Computed values

Q: What does r2SCAN give for Zn3MnSe4 (space group P-43m, No. 215) (300 K)?
A: The third-order force as a percentage of the second-order force for classical thermal displacements is 20, the four-phonon percentage of the total scattering rate of heat-carrying phonons is 9 and the coherences' conductivity κC as a percentage of total lattice thermal conductivity is 2.